M06-SX predicts that AgIn3P2Se2 in #115 has a calculated E_gap of 1.0 eV. vdW-DF-cx predicts that SnFBr in #11 has a directionally averaged hole effective mass (harmonic mean) of 0.497 mₑ. r²SCAN gives NbAu2 in #191 a ΘD (elastic) of 273.8 K. PET-MAD-S 1.6 (machine-learned potential) gives AgCuIn in #139 a C11 of 92.75 GPa, a C12 of 66.01 GPa, a C13 of 65.16 GPa, a C33 of 142.9 GPa and a C44 of -15.18 GPa. r²SCAN predicts that Zr2Ti2CrN5 in #8 (FM configuration) has a net magnetization of 0.3 μB per atom. HSE predicts that RhSnTe in #14 ((010)-plane biaxial strain: +3%, cell clamped out of plane) has a calculated E_gap of 0.5 eV. HSE gives In2GaAlN4 in #44 ((001) in-plane biaxial strain of -1%) a longest Al bond length in the first coordination shell of 1.924 Å and a strain component in the direction normal to (001) of 1.164 %. MS2 gives NiAs-type aluminium phosphide in #194 ((11-20) in-plane biaxial strain of -1.5%) a DOS near EF (about ±0.2 eV) of 0.101 states/eV per atom. When unstrained TiO2 (phase not stated) is measured, the refractive index is 2.7 (in the visible). HSE gives titania (TiO2) in #40 (keeping the GeO2 lattice) a photon energy at which the absorption coefficient reaches 10 μm⁻¹ of 5.833 eV, a R at 589 nm of 9.474 %, a refractive index at 589 nm of 1.889, an extinction coefficient κ (λ = 589 nm) of 0.000, a refractive index at 193 nm of 2.680 and an extinction coefficient κ (λ = 193 nm) of 1.264. r²SCAN gives double perovskite La2FeCoO6 in #148 (uniaxially strained by -2.25% along [0001]) a maximum site-projected spin moment of 3.927 μ_B, an E(ε) − E(0) of 4.872 meV/atom and a uniaxial stress σ (positive in tension) of -5.882 GPa. rev-vdW-DF2 predicts that W2SSeTe2 in #156 has a C33 of 49.87 GPa, a C44 of 17.23 GPa and a VRH Poisson's ratio of 0.197. HSE gives CaRh3Sn2 in #191 (remark: without LO-TO splitting) a highest-frequency Γ mode without LO–TO splitting of 260 cm^-1.